tetragonal Au2Nb3 [No. 139], Au-site Ga (Ga_Au), 1-in-10 replacement; PBEsol; near-Fermi-level density of states (DOS, window half-width ≈ 0.4 eV) 0.605 states/eV per atom
Ni5InP [P4/mmm]; r2SCAN+SOC (remark: doubtful: the average over energy may be far from the value at the Fermi level itself, and can even change the other way); near-Fermi-level density of states (DOS, window half-width ≈ 0.4 eV) 0.388 states/eV per atom
monoclinic Au2Cu2Pd [No. 12]; LDA; near-Fermi-level density of states (DOS, window half-width ≈ 0.4 eV) 0.338 states/eV per atom
CoAu2Cu3Sn6 [P3m1]; r2SCAN+SOC; near-Fermi-level density of states (DOS, window half-width ≈ 0.4 eV) 0.415 states/eV per atom
D03 Fe3Ga, Ga-site Sc (Sc_Ga), doped with 25% scandium; r2SCAN; near-Fermi-level density of states (DOS, window half-width ≈ 0.4 eV) 0.615 states/eV per atom; near-EF spin polarization -50.20 %; total spin magnetic moment of the cell 29.74 μ_B; max. atomic spin moment ms 2.795 μ_B
HfZr3O [R-3m], Cl substituting for O, 1 in 7; optPBE-vdW; near-Fermi-level density of states (DOS, window half-width ≈ 0.4 eV) 0.849 states/eV per atom
triclinic CoFe4Ni7 [No. 2], neutral Fe on the Ni site (Fe_Ni) (site 4 of 4), 24-site supercell; LDA; near-Fermi-level density of states (DOS, window half-width ≈ 0.4 eV) 1.047 states/eV per atom; near-EF spin polarization -52.77 %; total spin magnetic moment of the cell 35.13 μ_B; max. atomic spin moment ms 2.605 μ_B
orthorhombic Pt6Zn5Zr [No. 65]; HSE06; near-Fermi-level density of states (DOS, window half-width ≈ 0.4 eV) 0.199 states/eV per atom
triclinic Cu13Pd2 [No. 2]; BEEF-vdW; near-Fermi-level density of states (DOS, window half-width ≈ 0.4 eV) 0.305 states/eV per atom
rhombohedral LaP2Y [No. 166]; r2SCAN+D3(BJ); near-Fermi-level density of states (DOS, window half-width ≈ 0.4 eV) 0.087 states/eV per atom
Pd8Zn2P [P4/mmm], neutral Pd-on-Zn antisite, 44-atom cell; GAM; near-Fermi-level density of states (DOS, window half-width ≈ 0.4 eV) 0.631 states/eV per atom
tetragonal GeLaPPd [No. 129], neutral missing La atom (V_La), 32-site supercell; r2SCAN+rVV10; near-Fermi-level density of states (DOS, window half-width ≈ 0.4 eV) 0.480 states/eV per atom
hexagonal PdSbSr [No. 194], (11-20)-oriented surface, film 11.2 angstroms in thickness; BEEF-vdW; near-Fermi-level density of states (DOS, window half-width ≈ 0.4 eV) 0.812 states/eV per atom
tetragonal Cr4Fe5 [No. 139]; SOGGA11; near-Fermi-level density of states (DOS, window half-width ≈ 0.4 eV) 1.093 states/eV per atom; near-EF spin polarization 11.92 %; max. atomic spin moment ms 2.046 μ_B
monoclinic LaMg4Zn8 [No. 12], Mg-site Mn (Mn_Mg), 1-in-8 replacement; PBEsol; near-Fermi-level density of states (DOS, window half-width ≈ 0.4 eV) 0.373 states/eV per atom; near-EF spin polarization -17.34 %; total spin magnetic moment of the cell 3.556 μ_B; max. atomic spin moment ms 3.581 μ_B
orthorhombic HfSiW [No. 62], Hf-site Sc (Sc_Hf), 1-in-8 replacement; PBEsol; near-Fermi-level density of states (DOS, window half-width ≈ 0.4 eV) 0.366 states/eV per atom
V8Ru [I4/mmm]; HSE06; near-Fermi-level density of states (DOS, window half-width ≈ 0.4 eV) 0.931 states/eV per atom
Mo3VS5Se3 [P3m1], neutral S vacancy (site 2 of 5), 36-atom cell; r2SCAN+D3(BJ); near-Fermi-level density of states (DOS, window half-width ≈ 0.4 eV) 0.167 states/eV per atom; near-EF spin polarization -30.31 %; total spin magnetic moment of the cell 2.855 μ_B; max. atomic spin moment ms 0.954 μ_B
monoclinic Al6CuRu3 [No. 5], Cu-site Fe (Fe_Cu), 1-in-4 replacement; r2SCAN; near-Fermi-level density of states (DOS, window half-width ≈ 0.4 eV) 0.313 states/eV per atom
tetragonal As3Ba2Pd4Zn [No. 115], neutral As on the Pd site (As_Pd) (site 1 of 3), 30-site supercell; PBEsol; near-Fermi-level density of states (DOS, window half-width ≈ 0.4 eV) 0.452 states/eV per atom
trigonal F6HgKLi [No. 149], neutral interstitial K (K_i), 27-site supercell; HSE06 (remark: doubtful: the average over energy may be far from the value at the Fermi level itself, and can even change the other way); near-Fermi-level density of states (DOS, window half-width ≈ 0.4 eV) 0.449 states/eV per atom
orthorhombic Cu2NiSc3 [No. 65]; r2SCAN+rVV10; near-Fermi-level density of states (DOS, window half-width ≈ 0.4 eV) 0.654 states/eV per atom
Pt2Al3 [P-3m1], Si substituting for Pt, 1 in 18; r2SCAN-L; near-Fermi-level density of states (DOS, window half-width ≈ 0.4 eV) 0.175 states/eV per atom
monoclinic Ga8Pd4Y [No. 12], neutral missing Pd atom (V_Pd), 26-site supercell; r2SCAN; near-Fermi-level density of states (DOS, window half-width ≈ 0.4 eV) 0.311 states/eV per atom